Calculated properties

film of BeTe(111)B [F-43m] on PbTi3O7(001) [P2_1/m] by r2SCAN+rVV10 => work of separation 1.38 J/m², shortest distance across 1.55 Å, interface dipole 0.679 eV
film of FeAl6(001) [Cmcm] on MoS2(0001) [R3m] by r2SCAN+rVV10 (remark: this method failed a lab check: work of separation) => work of separation 0.559 J/m²